Calculated properties

Formula	System	Theory	Minimum O-Al distance between adsorbate O and surface Al [Å]	Largest O-O bond length change, adsorbed minus free molecule [Å]
hydroxylated α-Al2O3(1-102) with 4.1 terminal OH and 4.1 bridging OH per nm², with O3 adsorbed	coverage 0.82 per nm², intact	r2SCAN+rVV10	1.96	0.076